When the Ag-Al compound Ag5Al in P-3m1, #164 is calculated with r2SCAN, the volume is 17 A^3/atom.
When Li2SiS3 in Imm2, #44 is calculated with LDA, the volume is 18 A^3/atom.